First-principles data

## CoCuSn2 (space group P-3m1), (11-20) facet, 8.0-Å-thick slab
PBEsol results
E_vac − E_F: 4.50 eV

## BaSn (space group Cmcm), (001) facet, 9.4-Å-thick slab
PBE results
E_vac − E_F: 2.98 eV

## hafnium tritelluride (space group P21/m), 2D slab, thickness 1 layer
PBE+D3(BJ) results
E_vac − E_F: 4.64 eV

## Ca2MgPdZn (space group Imm2), (100) surface, 8.7 Å film
PBEsol results
E_vac − E_F: 3.28 eV